Simulation summary

CsLaCdTe3 in No. 63, -0.75% uniaxial deformation along [100]; GGA-PBEsol; E_strained − E_unstrained 0.285 meV/atom; applied uniaxial stress (σ > 0 for tension) -0.285 GPa